Calculated properties

Q: What does PBE0-D3(BJ)/SMD//B3LYP-D4 give for the aqueous cleavage of the Si-Ge bond of SiH(GeH3)(OH)-GeH3 (a cluster model of SiGe) by acid hydrolysis with H3O⁺ (3 further explicit waters, etchant at 1 mol/L, direct path with no adduct) (remark: this method missed its lab check; probably too high, as the hydronium must stay beside the bond; ωB97M-V's barriers for Ge and SiGe are far above those from measured etch rates)?
A: The Gibbs free energy barrier at 25 °C (largest rise from the reactants or any preceding minimum) is 135.6 kJ mol⁻¹ and the log10 k (Eyring, per bond, k in s⁻¹, 25 °C, 1 M etchant) is -11.0.

Task: estimate the r²SCAN result for GaAlAs2 (P-4m2) with Cd on 3.12% of the Ga sites (3.4×10²⁰ cm⁻³) (ordered alloy, periodic array of neutral dopants, at the undoped r2SCAN lattice, no spin-orbit coupling) (remark: not checked against measurements).
Answer: VBM shift upon doping, with host-core alignment 0.082 eV, valence-band-edge spectral weight after doping 86 %, Cd share of the VB edge 3.3 %, ΔE$_{C}$ on doping (host-core aligned) 0.042 eV, Bloch character retained by the conduction band edge 96 % and Cd-projected weight of the conduction-band edge 0.2 %

Task: estimate the LC-ωPBE-D3(BJ)/SMD//B3LYP-D4 result for the aqueous cleavage of the Si-Si bond of SiF3-SiH2SiH3 (a cluster model of silicon) by OH⁻ (3 further explicit waters, etchant at 1 mol/L, associative path) (remark: this method missed its lab check).
Answer: Gibbs free energy of association of the separated reactants into the reactant complex at 25 °C 39.9 kJ mol⁻¹, ΔG for forming the first intermediate, an adduct, from the separate reactants at 25 °C 17.6 kJ mol⁻¹, Gibbs free energy of the second intermediate (adduct) relative to the separated reactants at 25 °C -68.8 kJ mol⁻¹, relative free energy of TS3 with respect to the isolated reactants (Si-Si bond scission, at 25 °C) 12.7 kJ mol⁻¹, free energy of the third intermediate, with the bond cleaved and a new group attached to the centre, with respect to the isolated reactants at 25 °C -3.3 kJ mol⁻¹ and G(TS4) − G(separated reactants) at 25 °C (TS4 involving 2 H transfers) 0.8 kJ mol⁻¹

Task: estimate the r²SCAN result for a Zn atom (with a share of the trapped electrons; neighbours O at 2.02, 2.02 and 2.07 Å; nearest metal Ga at 2.44 Å; 1.59 Å from the defect) at an O vacancy (charge 0; the missing O was bonded to 1 Ga and 3 Zn; nearest metals Ga at 1.5 Å, Zn at 1.6 Å, Zn at 2.7 Å, Zn at 2.8 Å and Zn at 3.1 Å) in amorphous Ga-Zn-O with Ga:Zn = 1:5 (remark: a learned potential made the glass).
Answer: defect-induced increase in the s-electron population of the atom's sphere 0.07

Task: estimate the HSE result for Se on O's site in monoclinic HfO2 (space group P21/c) (charge -1, spin 1/2, on the O site with 3 Hf at a mean 2.08 Å, about C1 symmetry, nucleus: O with 4 Hf at 2.13 to 2.27 Å, 2.13 Å from the atom with the most spin).
Answer: smallest-magnitude principal value of the ¹⁷O hyperfine tensor 5.95 MHz, principal component of A(¹⁷O) with the second-largest magnitude 8.57 MHz, largest-magnitude principal value of the ¹⁷O hyperfine tensor -11.7 MHz and core contribution to the ¹⁷O Fermi contact term 2.86 MHz

Task: estimate the r2SCAN-D4/SMD//B3LYP-D4 with no outer waters result for the association equilibrium [WO$_{4}$]²⁻ + C$_{7}$H$_{6}$O$_{3}$ ⇄ [WO$_{2}$(C$_{7}$H$_{4}$O$_{3}$)(OH)$_{2}$]²⁻ in aqueous medium (ligand, in any protonation state: salicylate) (remark: not checked against measurements, and ωB97M-V/SMD's mean absolute error on binding constants is 9.3 log units).
Answer: base-10 logarithm of the equilibrium constant at 25 °C 4.2

Task: estimate the G0W0@ωB97X-D3(BJ)//ωB97X-D3(BJ) result for gaseous ZnMe2(NHMe2) (name: (dimethylamine)dimethylzinc) (remark: not checked against measurements).
Answer: BE of occupied level 14 (levels counted from the highest, degeneracies grouped) 21.7 eV, BE of occupied level 15 (levels counted from the highest, degeneracies grouped) 23.6 eV and BE of occupied level 16 (levels counted from the highest, degeneracies grouped) 29.1 eV

Q: What does HSE give for manganese at an interstitial site in tetragonal perovskite PbTiO$_{3}$ (remark: a lower state may be missing; a further charge may be stable; this method missed its lab check)?
A: The max. stable charge state q is 3 e and the q$_{min}$ (lowest stable charge state) is 0.00 e.

Task: estimate the PBEsol on HSE06 geometries result for zirconium on the aluminum site neighboring germanium on the aluminum site in 2H-AlN (charge -1, spin 1/2, about Cs symmetry, nucleus: Al with 4 N at 1.85 to 1.90 Å, 3.34 Å from the atom with the most spin, mean of 2 alike).
Answer: ²⁷Al C$_{Q}$ -2.24 MHz and Voronoi atomic spin population ρ 0.007 electrons

Task: estimate the LAK ΔSCF on r2SCAN geometries result for an O atom (neighbours Ga at 1.82 Å (which has 4 O), Ga at 1.83 Å (4 O), Zn at 1.96 Å (4 O)) in amorphous Ga-Zn-O with Ga:Zn = 1:1 (no defects, quench #3) (remark: not checked against measurements; a learned potential made the glass).
Answer: O 1s core-level binding energy shift relative to the O average in the defect-free film 0.06 eV

Q: What does r²SCAN give for interstitial carbon diffusion in N1 Ta1 (space group P$\bar{6}$2m, hexagonal) (kick-out ground state C_N, highest-energy saddle point of three-dimensional diffusion, 1 N nearest neighbours)?
A: The d$_{min}$(C-N) is 1.43 angstrom, the d(C–nearest ideal N site) is 1.23 angstrom and the jump length of C is 1.34 angstrom.

Task: estimate the r2SCAN on HSE06 geometries result for C on N's site next to a vacancy of B in BN (space group F-43m) (charge -1, spin 1/2, about Cs symmetry, nucleus: B with 4 N at 1.52 to 1.59 Å, 1.52 Å from the atom with the most spin, mean of 2 alike, the higher in isotropic coupling's size of 2 such).
Answer: ¹¹B quadrupolar coupling constant C$_{Q}$ -0.60 MHz and Voronoi atomic spin population ρ -0.006 electrons

Q: What does rev-vdW-DF2 give for an ordered monolayer of the sulfonic acid C18H38O3S (R-SO3H → RSO3* + ½ H2, R = octadecyl) on bare (111)-oriented aluminum surface (coverage 3.63 molecules nm⁻², 1 per surface cell)?
A: The number of tail bonds in the gauche conformation is 0 per cell, the mean number of surface anchoring bonds is 2 per molecule and the mean bond length between adsorbate O and surface Al is 1.94 angstrom.

Task: estimate the LAK on r2SCAN geometries result for an O atom (bonded to 1 In, 2 Ga and 1 Zn; 3.32 Å from the defect) at an O vacancy (charge 0; the missing O was bonded to 2 Ga and 2 Zn; nearest metals Ga at 1.5 Å, Zn at 1.6 Å, Zn at 2.3 Å, Ga at 2.7 Å and Ga at 3.5 Å) in amorphous InGaZnO_x (In/Ga/Zn molar ratio 1/3/6) (remark: such values missed their lab check; a learned potential made the glass).
Answer: electric quadrupole coupling constant C_Q of the O-17 nucleus -1.31 MHz

Task: estimate the LAK on r2SCAN geometries result for an O atom (bonded to 3 In and 1 Zn; 3.93 Å from the defect) at interstitial H (charge -1; as H on metal; nearest metals In at 1.9 Å, In at 2.0 Å, In at 2.9 Å, Zn at 3.1 Å and Zn at 3.4 Å) in amorphous In-Zn-O with In:Zn = 5:1 (remark: such values missed their lab check; a learned potential made the glass; usually not the lowest form at this charge).
Answer: electric quadrupole coupling constant C_Q of the O-17 nucleus -2.32 MHz

Task: estimate the HSE result for an In vacancy near the In-terminated InP(001)/Al$_{2}$O$_{3}$ interface (depth 0.2 Å into InP from interface 1 (top cation-terminated InP(001)/Al$_{2}$O$_{3}$ interface), bonded to 3 O and 2 P) (remark: one site in one model; shallow levels aren't counted; the defect moves or rebonds away from this site; includes a wider rearrangement of the stack).
Answer: q(E$_{F}$ = E$_{VBM}$), InP 3 e and lowest-energy charge state with the Fermi level at the InP CBM -3 e

Task: estimate the r2SCAN+rVV10 result for one Cd atom on suspended single-layer 1H-WSe$_{2}$ with a vacancy cluster of one W plus its six nearest-neighbour Se atoms (remark: this method missed its lab check; the empty opening is metastable).
Answer: E$_{b}$ at the lowest-energy site, relative to the free atom (positive = bound) 3.72 eV, energy relative to bulk Cd at its deepest site -2.39 eV and most favourable site energy, adatom on the perfect sheet taken as zero -3.49 eV

Task: estimate the transition-state theory on HSE06-D3(BJ)//r2SCAN+rVV10 result for the reaction As(CH3)3(g) → As(CH3)2* + CH3* (dissociative adsorption; As(CH3)2 goes to the As atom and CH3 to the Ga atom) at two bonded surface atoms (bare Ga and bare As) on clean GaAs(110) (1.35 nm² cell) (remark: r2SCAN+rVV10 missed its lab check on barriers; a higher saddle may lie on the way; a lower path may exist).
Answer: common logarithm of the barrier-crossing frequency per free site, in s⁻¹, from the gas at 1 Torr and 400 °C -8.9, common logarithm of the barrier-crossing frequency per free site, in s⁻¹, from the gas at 1 Torr and 550 °C -7.0, common logarithm of the barrier-crossing frequency per free site, in s⁻¹, from the gas at 1 Torr and 700 °C -5.7, log₁₀ of the first-order rate constant for reaction from the adsorbed state, in s⁻¹, at 400 °C -6.6, log₁₀ of the first-order rate constant for reaction from the adsorbed state, in s⁻¹, at 550 °C -3.0 and log₁₀ of the first-order rate constant for reaction from the adsorbed state, in s⁻¹, at 700 °C -0.5

Q: What does r²SCAN give for an In atom (with a share of the trapped electrons; neighbours O at 2.13, 2.23, 2.24, 2.31 and 2.60 Å; nearest metal Ga at 2.76 Å; 2.87 Å from the defect) at an O vacancy holding one H (charge -1; as H on metal; the missing O was bonded to 2 In, 1 Ga and 1 Zn; nearest metals In at 2.1 Å, Zn at 2.1 Å, Ga at 2.3 Å, In at 2.9 Å and Ga at 3.4 Å) in amorphous InGaZnO_x (In/Ga/Zn molar ratio 2/3/1) (remark: not checked against measurements; a learned potential made the glass; it may ionize in a larger cell; metals trap two of the electrons, and in HSE06 such forms are almost never as stable as charge +1; without the cell's charged background, about 0.2 eV higher per unit of positive charge; with the core hole its sign may differ)?
A: The initial-state contribution to the In 1s binding energy shift from the average over In atoms in the defect-free film is 0.27 eV and the initial-state In 1s core-level binding energy shift relative to the same atom in the defect-free structure is 0.04 eV.

Task: estimate the rev-vdW-DF2 result for the band of the C-C stretch of CH bonded to two C and Hf (mixed with the rock of CH3 bonded to N; the lower in wavenumber of 2 such; one mode per cell) at the reacting site after the step HfCp(NMe2)3 → Hf(C5H5)(NMe2)2* + NMe2* on bare Si(100), with buckled dimers (p(2×2)) (1.2 nm² cell) (remark: the product may have lower forms).
Answer: average length of the stretching bonds 1.423 angstrom

Task: estimate the HISS result for the oxygen vacancy near the interface between Al$_{2}$O$_{3}$ and As-terminated GaAs(001) (2.2 Å into the amorphous Al2O3 from interface 1, the upper As-terminated (001) face of GaAs against Al2O3, total charge +1, reaction: H in the O vacancy → the vacancy + H on a nearby anion) (remark: one path at one site in one model; an end point may not be fully relaxed; more than one step, with one saddle converged; not checked against measurements).
Answer: energy barrier from the initial state to the transition state 2.26 eV and reverse barrier 0.50 eV

Q: What does ωB97M-V/SMD//B3LYP-D4 give for the Zr-N bond-breaking reaction in wet etching of an oxidized zirconium nitride surface (modeled as the cluster ZrF$_{3}$-NH$_{2}$) by aqueous HF$_{2}$⁻ (3 extra explicit H2O, [etchant] = 1 M, incoming ligand coordinates to the metal first) (remark: this method missed its lab check; the metal has fewer neighbors than in many solids, so may react far more easily than its film; the metal may hold too few waters; ωB97M-V's barriers on metals are below measured ones)?
A: The electronic part (gas phase) of the Gibbs activation barrier at 25 °C is 65.0 kJ mol⁻¹, the continuum solvation component of the Gibbs free energy barrier at 25 °C is -25.0 kJ mol⁻¹, the ΔZPE term of the free-energy barrier ΔG‡ at 25 °C is -1.3 kJ mol⁻¹, the thermal enthalpy component of the free energy barrier at 25 °C is -2.8 kJ mol⁻¹ and the entropic contribution (−TΔS‡) to the Gibbs free energy of activation at 25 °C is 6.9 kJ mol⁻¹.

Q: What does ωB97M-V/SMD//B3LYP-D4 give for the third transition state in the aqueous cleavage of the Ge-Ge bond of Ge(GeH3)(OH)F-GeH3 (a cluster model of germanium) by F⁻ (3 further explicit waters, etchant at 1 mol/L, associative path; at this point: H transfer)?
A: The partial charge on the central Ge from IAO population analysis is 1.42 e and the intrinsic atomic orbital (IAO) charge of the departing germanium is -0.12 e.

Q: What does r²SCAN give for an O vacancy near the interface of HfO2/SiO2 on Si(110) (4.8 Å into the amorphous HfO2 from interface 2, the first interface of SiO2 with HfO2, total charge +1, reaction: H in the O vacancy → the vacancy + H on a nearby anion) (remark: one path at one site in one model; not checked against measurements)?
A: The energy barrier from the initial state to the transition state is 2.86 eV.

Task: estimate the optB88-vdW on rev-vdW-DF2 geometries result for an ordered monolayer of the phosphonic acid C18H39O3P (R-PO(OH)2 → RPO3* + H2, R = octadecyl) on bare NiAl(110) surface (remark: this kind of calculation missed its lab check; at one density or more, the molecules pull a cation off the surface, and may etch it).
Answer: packing density with the lower energy per molecule (3.46 vs. 4.33) 3.46 molecules/nm²

Task: estimate the ωB97M-V/SMD//B3LYP-D4 with no outer waters result for the aqueous conversion of [Co(C6H15NO3)(H2O)2]²⁺ (distorted octahedral, quartet, ligand bound by 3 alcohol OH and 1 amine N, protonated at coordinated alcohol O ×3) to [Co(C6H15NO3)(H2O)3]²⁺ (octahedral, quartet, ligand bound by 2 alcohol OH and 1 amine N, protonated at alcohol O and coordinated alcohol O ×2) (balanced by liquid water; ligand, in any protonation state: triethanolamine) (remark: not checked against measurements).
Answer: Gibbs energy change under standard-state conditions at 25 °C 12.1 kJ mol⁻¹

Task: estimate the DLPNO-CCSD(T)/CBS//B3LYP-D4 plus ωB97M-V/SMD solvation result for the aqueous cleavage of the Si-O bond of Si(OH)F2-OH by F⁻ with NH4⁺ (3 further explicit waters, etchant at 1 mol/L, its parts already together, an alternative to the lowest path found, associative path) (remark: this method missed its lab check).
Answer: Gibbs free energy barrier at 25 °C (largest rise from the reactants or any preceding minimum) 64.7 kJ mol⁻¹

Q: What does r²SCAN give for ruthenium at the coincidence-lattice interface between the (111) face of Ir and the (001) face of TiN (most open Ir site substituted (one solute per 1.02 nm²), 16:11 commensurate cells, misorientation 4.3°, TiN strains 3.6% and 0.3%) (remark: not checked against measurements; an idealized interface, with no sites tried inside the TiN)?
A: The segregation energy ΔE$_{seg}$ from a bulk Ir substitutional site (negative if bound) is 0.06 eV.

Task: estimate the harmonic transition-state theory on optB88-vdW//rev-vdW-DF2 result for the surface dissociation step CH$_{3}$CH$_{2}$CH$_{2}$* + * → CH$_{3}$CHCH$_{2}$* + H* on Co/Si-terminated CoSi$_{2}$(110) (remark: the same calculation in rev-vdW-DF2 missed its lab check on barriers).
Answer: log10 of the forward rate constant in s⁻¹ at 200 °C 5.1, log10 of the forward rate constant in s⁻¹ at 300 °C 6.5, log10 of the forward rate constant in s⁻¹ at 400 °C 7.5 and log10 of the reverse reaction rate per site in s⁻¹ at unit coverages and 300 °C 5.3

Task: estimate the LDA on r2SCAN+rVV10 geometries result for a wurtzite-phase Al$_{0.67}$Sc$_{0.33}$N (0001) layer between two grounded Ti-terminated TiN (111) contacts (8 cation planes thick, ordered alloy with zigzag chains of the rarer cation, rock-salt TiN strained to fit the film, single domain, with Y in place of all the outermost cations at its top interface, polarized away from the top interface) (remark: not checked against measurements; the electrode is strained by up to 5.6%; carriers spilled into the film in r2SCAN+rVV10, so barriers and fields reflect a pinned band edge, not the interface).
Answer: change in electron barrier height at the top interface relative to the stoichiometric interface -1.26 eV

Task: estimate the RPBE result for grain-boundary N in bcc Ta, S3 (112)[1$\bar{1}$0] symmetric tilt boundary (1 solute atom per 0.80 nm²) (remark: the same calculation in r2SCAN missed its lab check).
Answer: minimum segregation energy over all sites, relative to an interstitial site in bulk Ta (negative if bound) -0.38 eV

Task: estimate the rev-vdW-DF2 result for a bilayer of PtSSe (S-Pt-Se from the bottom) on GaS sliding from AbbA BaC to AbbA CbA stacking (stacking listed bottom to top, anions in uppercase, layers strained to a common in-plane lattice constant) (remark: not checked against measurements; sensitive to the choice of valence shells).
Answer: interlayer binding energy (in AbbA CbA stacking) 18.31 meV/Å², interlayer sliding barrier from the AbbA CbA stacking 26.13 meV per unit cell, sliding barrier per area (out of AbbA CbA stacking) 2.311 meV/Å², energy barrier for sliding out of AbbA BaC stacking 11.91 meV per unit cell and peak interlayer shear stress (out of AbbA CbA stacking) 546 MPa